{"compound": "ordered Cs0.5Li0.5Au", "space_group": "Pmmn", "method": "DD-r2SCANH with spin-orbit coupling", "excess of the least direct gap over the band gap by DD-r2SCANH [eV]": 0.36}
{"compound": "BiCa4Br5", "space_group": "C2/m", "method": "DD-r2SCANH with spin-orbit coupling", "excess of the least direct gap over the band gap by DD-r2SCANH [eV]": 0.05}